Simulation summary

At the r2SCAN+rVV10 level, a freestanding Hf0.5Zr0.5O2 membrane with (112) faces and 8 cation layers, derived from the tetragonal P42/nmc polymorph (indexed with a = 3.6 Å, b = 3.6 Å, c = 5.2 Å, alternating Hf/Zr layers, coverage of 2 H2O per 37 Å² surface cell on each side) (remark: not checked against measurements; it may have no barrier to the lower form; sensitive to the arrangement of H; only metastable) shows an average bond distance in metal layer 7 counting from the face with the higher vacuum energy of 2.114 Å and an average bond distance in metal layer 8 counting from the face with the higher vacuum energy of 2.147 Å.